Simulation summary

Compound  Space group  Case  Theory  κ_l,avg at T = 300 K (r²SCAN) [W/(m·K)]  Lattice thermal conductivity along the least conductive direction at 300 K (BTE, r2SCAN) [W/(m·K)]  κ_L,max/κ_L,min at 300 K (r2SCAN, BTE)  Mean relative phonon linewidth at 300 K (BTE, r2SCAN) [%]  off-diagonal share of the lattice thermal conductivity at 300 K from r2SCAN Boltzmann transport [%]
MgW6O12  R-3  temperature: 300  Boltzmann equation in r²SCAN  13.7  12.92  1.09  1.16  1.97
LiNaKP7  P2_12_12_1  temperature: 300  Boltzmann equation in r²SCAN  0.46  0.43  1.13  5.80  42.00
BaSrHgGe  F-43m  temperature: 300  Boltzmann equation in r²SCAN  0.66  0.66  1.00  6.21  16.59
TaAlZn2N4  I-42m  temperature: 300  Boltzmann equation in r²SCAN  45.6  42.77  1.10  0.81  0.29